DFT results

trigonal Ga3Sr3Ge2SbO14 (P321), electrons as charge carriers by r2SCAN + spin-orbit coupling => peak thermoelectric power factor per relaxation time at room temperature 2.6 ×10¹⁰ W/(m K² s), peak thermoelectric power factor per relaxation time at 600 K 7.1 ×10¹⁰ W/(m K² s), peak thermoelectric power factor per relaxation time at 900 K 13 ×10¹⁰ W/(m K² s)
YAB (YAl3(BO3)4) (R32), holes by r2SCAN + spin-orbit coupling (remark: The holes are so heavy that they may hop rather than move in bands, which the calculation assumes) => peak thermoelectric power factor per relaxation time at room temperature 2.6 ×10¹⁰ W/(m K² s), peak thermoelectric power factor per relaxation time at 600 K 4.4 ×10¹⁰ W/(m K² s), peak thermoelectric power factor per relaxation time at 900 K 8.1 ×10¹⁰ W/(m K² s)
orthorhombic Ba3Se2S (Immm), electrons as charge carriers by HSE06 + spin-orbit coupling => peak thermoelectric power factor per relaxation time at room temperature 10 ×10¹⁰ W/(m K² s), peak thermoelectric power factor per relaxation time at 600 K 27 ×10¹⁰ W/(m K² s), peak thermoelectric power factor per relaxation time at 900 K 49 ×10¹⁰ W/(m K² s)
orthorhombic VTaO5 (Pnma), electrons as charge carriers by r2SCAN + spin-orbit coupling => peak thermoelectric power factor per relaxation time at room temperature 5.0 ×10¹⁰ W/(m K² s), peak thermoelectric power factor per relaxation time at 600 K 13 ×10¹⁰ W/(m K² s), peak thermoelectric power factor per relaxation time at 900 K 21 ×10¹⁰ W/(m K² s)
chalcopyrite AlAgSe2 (I-42d), hole transport by HSE06 + spin-orbit coupling => peak relaxation-time-normalized power factor at room temperature with S at least 100 μV K⁻¹ in absolute value 17 ×10¹⁰ W/(m K² s)
monoclinic CdCu2SiTeSe3 (Cm), electrons as charge carriers by HSE06 + spin-orbit coupling => peak thermoelectric power factor per relaxation time at room temperature 2.2 ×10¹⁰ W/(m K² s), peak thermoelectric power factor per relaxation time at 600 K 8.4 ×10¹⁰ W/(m K² s), peak thermoelectric power factor per relaxation time at 900 K 18 ×10¹⁰ W/(m K² s)
K4BeAs2 (R-3m), holes by r2SCAN + spin-orbit coupling (remark: The undoped crystal's own electrons and holes change the coefficient by 10 μV/K or more up to 10¹⁸ per cm³ at 900 K, and the second set's often at heavier doping and lower temperature too. Those values hang on the gap, and on giving electrons and holes the same relaxation time. r2SCAN usually makes a gap too narrow. HSE06 gives these bands a gap of 1.55 eV; The holes are so heavy that they may hop rather than move in bands, which the calculation assumes) => peak thermoelectric power factor per relaxation time at room temperature 16 ×10¹⁰ W/(m K² s), peak thermoelectric power factor per relaxation time at 600 K 17 ×10¹⁰ W/(m K² s), peak thermoelectric power factor per relaxation time at 900 K 17 ×10¹⁰ W/(m K² s)
CaTi2O5 (Pbam), electrons by HSE06 + spin-orbit coupling => peak thermoelectric power factor per relaxation time at room temperature 15 ×10¹⁰ W/(m K² s), peak thermoelectric power factor per relaxation time at 600 K 25 ×10¹⁰ W/(m K² s), peak thermoelectric power factor per relaxation time at 900 K 29 ×10¹⁰ W/(m K² s)
monoclinic Ti3Pb2O8 (C2/m), electrons as charge carriers by r2SCAN + spin-orbit coupling => peak thermoelectric power factor per relaxation time at room temperature 5.8 ×10¹⁰ W/(m K² s), peak thermoelectric power factor per relaxation time at 600 K 16 ×10¹⁰ W/(m K² s), peak thermoelectric power factor per relaxation time at 900 K 23 ×10¹⁰ W/(m K² s)
monoclinic AuSiAs (C2), electrons as charge carriers by HSE06 + spin-orbit coupling => peak thermoelectric power factor per relaxation time at room temperature 19 ×10¹⁰ W/(m K² s), peak thermoelectric power factor per relaxation time at 600 K 54 ×10¹⁰ W/(m K² s), peak thermoelectric power factor per relaxation time at 900 K 91 ×10¹⁰ W/(m K² s)
monoclinic InSbSe (Cm), hole transport by r2SCAN + spin-orbit coupling => peak thermoelectric power factor per relaxation time at room temperature 7.6 ×10¹⁰ W/(m K² s), peak thermoelectric power factor per relaxation time at 600 K 18 ×10¹⁰ W/(m K² s), peak thermoelectric power factor per relaxation time at 900 K 28 ×10¹⁰ W/(m K² s)
monoclinic Bi4GeS7 (Cm), electrons as charge carriers by r2SCAN + spin-orbit coupling (remark: The undoped crystal's own electrons and holes change the coefficient by 10 μV/K or more up to 10¹⁹ per cm³ at 600 K and up to 10¹⁹ at 900 K, and the second set's often at heavier doping and lower temperature too. Those values hang on the gap, and on giving electrons and holes the same relaxation time. r2SCAN usually makes a gap too narrow. HSE06 gives these bands a gap of 0.56 eV) => peak thermoelectric power factor per relaxation time at room temperature 2.5 ×10¹⁰ W/(m K² s), peak thermoelectric power factor per relaxation time at 600 K 6.4 ×10¹⁰ W/(m K² s), peak thermoelectric power factor per relaxation time at 900 K 14 ×10¹⁰ W/(m K² s)